Simulation summary

At the HSE06 level, V_O with added H near the a-SiO₂/a-InGaZnO₄ interface (0.8 Å into the amorphous InGaZnO4 from interface 1) (remark: one site in one model; a lower structure may be missing; the passivant doesn't stay bonded at the defect; includes a wider rearrangement of the stack; not checked against measurements) shows an energy change on passivation, atoms exchanged with H₂ molecules, Fermi level at midgap of amorphous InGaZnO₄ (negative if exothermic) of -2.16 eV.
According to HISS, the Hf-for-In substitution with H introduced near the bixbyite In₂O₃(001)/amorphous Al₂O₃ heterointerface (3.7 Å into the bixbyite In2O3 from interface 1) (remark: one site in one model; not checked against measurements) has a defect passivation energy for atom exchange with H₂ molecules at a mid-gap Fermi level in bixbyite-type In₂O₃ (negative when exothermic) of -1.08 eV.
At the HSE06 level, the arsenic dangling-bond site (2 Ga + 1 In back bonds) with extra H near the interface that Al₂O₃ forms with the (110) surface of In₀.₅Ga₀.₅As (0.6 Å into the In0.5Ga0.5As from interface 1, the upper (110) face of In0.5Ga0.5As against Al2O3) (remark: one site in one model; the defect moves or rebonds away from this site; a lower structure may be missing; not checked against measurements) shows a passivation reaction energy relative to H₂ molecules, with the Fermi level at In₀.₅Ga₀.₅As midgap (negative if exothermic) of 0.38 eV.
At the HISS level, complex of one oxygen vacancy and 2 hydrogen atoms near the a-HfO₂/a-InGa₃Zn₂O₈ interface (1.4 Å into the amorphous InGa3Zn2O8 from interface 1) (remark: one site in one model; includes a wider rearrangement of the stack; a lower structure may be missing; the passivant doesn't stay bonded at the defect; not checked against measurements) shows an energy change on passivation, atoms exchanged with H₂ molecules, Fermi level at midgap of amorphous InGa₃Zn₂O₈ (negative if exothermic) of -5.08 eV.
At the HSE06 level, a near-interface Si dangling bond (three Si–C back bonds) in SiO₂/4H-SiC(11̄00) after H addition (0.3 Å into the 4H-SiC from interface 1) (remark: one site in one model; a lower structure may be missing; this method missed its lab check) shows a ΔE_rxn of passivation by atom exchange with molecular H₂ (< 0 if exothermic, mid-gap Fermi level in 4H-SiC) of -1.58 eV.
At the HSE06 level, a Ga dangling bond (backed by two Sb and one O) with added H near the interface of Al2O3 on Ga-terminated GaSb(001) (0.0 Å into the GaSb from interface 1, the upper cation-terminated (001) face of GaSb against Al2O3) (remark: one site in one model; a lower structure may be missing; not checked against measurements) shows a passivation reaction energy relative to H₂ molecules, with the Fermi level at GaSb midgap (negative if exothermic) of -0.46 eV.
At the r2SCAN level, an O vacancy with added H near the interface of amorphous HfO2 on amorphous InGaZn4O7 (0.2 Å into the amorphous HfO2 from interface 1) (remark: one site in one model; the defect moves or rebonds away from this site; a lower structure may be missing; the passivant doesn't stay bonded at the defect; includes a wider rearrangement of the stack; not checked against measurements) shows an energy change on passivation, atoms exchanged with H₂ molecules, Fermi level at midgap of amorphous InGaZn₄O₇ (negative if exothermic) of -1.11 eV.
According to HISS, complex of one oxygen vacancy and 2 hydrogen atoms near the a-Al₂O₃/a-InGa₃Zn₂O₈ interface (0.4 Å into the amorphous Al2O3 from interface 2) (remark: one site in one model; includes a wider rearrangement of the stack; a lower structure may be missing; the passivant doesn't stay bonded at the defect; an unsure charge correction; not checked against measurements) has an energy change on passivation, atoms exchanged with H₂ molecules, Fermi level at midgap of amorphous InGa₃Zn₂O₈ (negative if exothermic) of -3.12 eV.
At the r2SCAN level, tin on the indium site with added hydrogen near the interface of a-HfO₂ on a-In₂O₃ (6.6 Å into the amorphous In2O3 from interface 1) (remark: one site in one model; not checked against measurements) shows an energy change on passivation, atoms exchanged with H₂ molecules, Fermi level at midgap of amorphous In₂O₃ (negative if exothermic) of -2.23 eV.
According to HISS, Al on In's site with added H near the interface of amorphous Al2O3 on amorphous In3GaZn2O8 (6.6 Å into the amorphous In3GaZn2O8 from interface 1) (remark: one site in one model; not checked against measurements) has an energy change on passivation, atoms exchanged with H₂ molecules, Fermi level at midgap of amorphous In₃GaZn₂O₈ (negative if exothermic) of -2.25 eV.
At the r2SCAN level, complex of one oxygen vacancy and 2 hydrogen atoms near the a-HfO₂/a-In₃GaZn₂O₈ interface (0.0 Å into the amorphous HfO2 from interface 2) (remark: one site in one model; includes a wider rearrangement of the stack; a lower structure may be missing; the passivant doesn't stay bonded at the defect; a nearby site is lower; a lower state of another sort isn't counted; not checked against measurements) shows an energy change on passivation, atoms exchanged with H₂ molecules, Fermi level at midgap of amorphous In₃GaZn₂O₈ (negative if exothermic) of -2.16 eV.
According to r2SCAN, an N dangling bond (backed by two Si) with added H near the interface of nitrided SiO2 on Si(110) (0.2 Å into the Si from interface 2) (remark: one site in one model; the defect moves or rebonds away from this site; a lower structure may be missing; the same calculation in HSE06 missed its lab check) has a defect passivation energy with chemical potentials set by H₂ molecules (Fermi energy at Si midgap, negative if exothermic) of -1.01 eV.
According to HSE06+D3(BJ), an O dangling bond (back-bonded to two Hf atoms) with added H near the amorphous HfO₂/monolayer WSe₂ interface (1.0 Å into the amorphous HfO2 from interface 2) (remark: one site in one model; a lower structure may be missing; not checked against measurements) has a passivation reaction energy (negative if exothermic) exchanging atoms with H2 molecules (Fermi level at mid-gap of monolayer WSe2) of -0.91 eV.
At the HSE06 level, an O vacancy with added 2 H near the interface of HfO2 on Si(001) (0.3 Å into the amorphous HfO2 from interface 1, the upper (001) face of Si against HfO2) (remark: one site in one model; the defect moves or rebonds away from this site; a nearby site is lower; the passivant doesn't stay bonded at the defect; its depth differs with its charge; not checked against measurements) shows a defect passivation energy with chemical potentials set by H₂ molecules (Fermi energy at Si midgap, negative if exothermic) of -0.47 eV.
At the HISS level, a regular Si-Si bond with added 2 H near the interface of Si4O5N2 on Si(001) (1.0 Å into the Si from interface 1) (remark: one site in one model; not checked against measurements) shows a defect passivation energy with chemical potentials set by H₂ molecules (Fermi energy at Si midgap, negative if exothermic) of -0.18 eV.
At the HISS level, a Ga dangling bond (backed by three As) with added H near the interface of HfO2 on GaAs(110) (0.9 Å into the GaAs from interface 1, the upper (110) face of GaAs against HfO2) (remark: one site in one model; a lower structure may be missing; not checked against measurements) shows a passivation reaction energy relative to H₂ molecules, with the Fermi level at GaAs midgap (negative if exothermic) of -0.52 eV.
According to HISS, an O vacancy with added H near the interface of amorphous Al2O3 on amorphous InGaZnO4 (0.6 Å into the amorphous Al2O3 from interface 1) (remark: one site in one model; a lower structure may be missing; the passivant doesn't stay bonded at the defect; its depth differs with its charge; not checked against measurements) has an energy change on passivation, atoms exchanged with H₂ molecules, Fermi level at midgap of amorphous InGaZnO₄ (negative if exothermic) of -1.90 eV.
At the HISS level, an O vacancy with added 2 H near the interface of amorphous Al2O3 on amorphous InGaZn4O7 (1.9 Å into the amorphous Al2O3 from interface 1) (remark: one site in one model; a lower structure may be missing; the passivant doesn't stay bonded at the defect; its depth differs with its charge; not checked against measurements) shows an energy change on passivation, atoms exchanged with H₂ molecules, Fermi level at midgap of amorphous InGaZn₄O₇ (negative if exothermic) of -2.24 eV.
According to HSE06, a Ge dangling bond (backed by three Ge) with added H near the interface of HfO2 on Ge(001) (0.4 Å into the Ge from interface 1, the upper (001) face of Ge against HfO2) (remark: one site in one model; a lower structure may be missing; not checked against measurements) has a defect passivation energy with chemical potentials set by H₂ molecules (Fermi energy at Ge midgap, negative if exothermic) of -0.26 eV.
At the HISS level, an N dangling bond (backed by two Si) with added H near the interface of SiO2 on Si3N4 (model 2) (0.9 Å into the amorphous Si3N4 from interface 2) (remark: one site in one model; a lower structure may be missing; not checked against measurements) shows an energy change on passivation, atoms exchanged with H₂ molecules, Fermi level at midgap of amorphous Si₃N₄ (negative if exothermic) of -1.63 eV.
At the r2SCAN level, a Si dangling bond (backed by two Si and one Ge) with added H near the interface of HfO2/SiO2 on Si0.5Ge0.5(001) strained to Si (0.6 Å into the Si0.5Ge0.5 from interface 1, the upper (001) face of Si0.5Ge0.5 against SiO2) (remark: one site in one model; a lower structure may be missing; the same calculation in HSE06 missed its lab check) shows a passivation reaction energy relative to H₂ molecules, with the Fermi level at Si₀.₅Ge₀.₅ midgap (negative if exothermic) of -1.02 eV.
At the HISS level, an N dangling bond (backed by two Ga and one Al) with added H near the interface of Al2O3 on Al0.25Ga0.75N(0001) (1.3 Å into the Al0.25Ga0.75N from interface 2, the N face, (000-1), of Al0.25Ga0.75N against Al2O3) (remark: one site in one model; a lower structure may be missing; not checked against measurements) shows a passivation reaction energy relative to H₂ molecules, with the Fermi level at Al₀.₂₅Ga₀.₇₅N midgap (negative if exothermic) of -2.28 eV.
At the r2SCAN level, N occupying a lattice site of Si with additional H near the interface between a film of Al₂O₃ and its Si(001) substrate (3.5 Å into the Si from interface 1, the upper (001) face of Si against Al2O3) (remark: one site in one model; the passivant doesn't stay bonded at the defect; not checked against measurements) shows a defect passivation energy with chemical potentials set by H₂ molecules (Fermi energy at Si midgap, negative if exothermic) of -0.72 eV.
According to HSE06, a Ge dangling bond (backed by two Ge and one O) with added H near the interface of SiO2 on Ge(001) (0.6 Å into the Ge from interface 1) (remark: one site in one model; a lower structure may be missing; not checked against measurements) has a defect passivation energy with chemical potentials set by H₂ molecules (Fermi energy at Ge midgap, negative if exothermic) of -0.57 eV.